Co6Ni7Cu (P3m1)
functional: EAM (force field)
bulk modulus: 167 GPa

Sc₂FeSi₂ (C2/m, No. 12), (010) surface, film thickness 5.9 Å
functional: HSE06 hybrid DFT
density of states within about 0.2 eV of the Fermi level: 0.311 states/eV per atom
spin polarisation near the Fermi level: -4.17 %
largest spin moment on one atom: 2.889 μB

RbICl (Cmcm, No. 63)
functional: HSE06 hybrid DFT
calculated band gap: 3.32 eV

TiTa2Nb6 (C2/m), (001) surface, 15.1 Å film
functional: r2SCAN meta-GGA
mean distance to the nearest neighbour: 2.740 Å
distance between the film's outermost nuclei: 13.93 Å
shortest distance between two atoms: 2.585 Å

CaCr₂B₆ (Immm, No. 71), Mo dopant on a Cr site, 1 in every 6 substituted
functional: HSEsol
density of states within about 0.4 eV of the Fermi level: 0.309 states/eV per atom

Fe2NiGa (F-43m), (110) surface, 4.0 Å film
functional: HSE06 hybrid DFT
net moment: 1.74 μB/atom

zirconium(IV) selenide (Fd3̄m, No. 227)
functional: HSE06 hybrid DFT
energy of formation: -1.55 eV/atom

MgCdZn₄S₆ (P3m1, No. 156), neutral interstitial H, 36-atom supercell, referenced to the pure elements
functional: MACE-MPA-0 (machine-learned potential)
defect formation energy: 1.02 eV

Rb₂CdZn₂S₄ (C2/m, No. 12), (010) surface, film thickness 7.7 Å
functional: GGA-PBEsol
ionization energy: 4.79 eV

Pd₂Ni₆N (Fm3̄m, No. 225)
functional: BLYP
remark: doubtful: it includes the strain energy of another functional's geometry
energy of formation: 0.08 eV/atom

SrLaAuIn (F4̄3m, No. 216), Ca dopant on a La site, 1 in every 8 substituted
functional: HSE06 hybrid DFT
substitution energy: 0.44 eV

CaPdCuGa (R3m, No. 160), neutral Ca-on-Pd antisite defect, supercell of 32 atoms
functional: HISS
density of states within about 0.4 eV of the Fermi level: 0.355 states/eV per atom

zirconium disulphide (P2₁/m, No. 11), (100) surface, film thickness 19.2 Å
functional: optB88-vdW
calculated smallest direct gap: 1.170 eV

KRb₄AuO₂Te (P4/mmm, No. 123)
functional: GGA-PBEsol
elastic constant C44: 7.29 GPa
highest zone-centre vibration of the computed cell: 585.9 cm⁻¹
energy of mixing from K5AuO2Te and Rb5AuO2Te in the P4/mmm structure: 5.134 meV/atom
Poisson's ratio (Hill average): 0.300
longitudinal speed of sound in a polycrystal: 2.931 km/s
transverse speed of sound in a polycrystal: 1.567 km/s

SrSnZnSb₂ (Cmc2₁, No. 36)
functional: GGA-PBEsol
remark: doubtful: it relaxed to a cell whose proportions differ from the given one's by over 8%
calculated band gap: 0.00 eV

Au₃Ag₇In₂ (P3m1, No. 156), neutral In-site vacancy (next to 3 Ag, 3 Au and 6 In), 48-atom supercell, referenced to the pure elements
functional: MACE-MPA-0 (machine-learned potential)
defect formation energy: -0.18 eV